{"compound": "freestanding ZrO2 membrane with (110) faces and 7 cation layers, derived from the cubic Fm-3m polymorph", "system": "unpassivated, symmetry enforced", "method": "r²SCAN+rVV10", "remark": "not checked against measurements; keeps its phase only while its symmetry is held", "surface stress along the 5.08 Å cell edge (tensile positive) [N/m]": -2.17, "τ⊥ (surface stress normal to the 5.08 Å cell edge, tension positive) [N/m]": 5.87, "absolute value of the shear surface stress τxy with x parallel to the 5.08 Å lattice vector [N/m]": 0.03}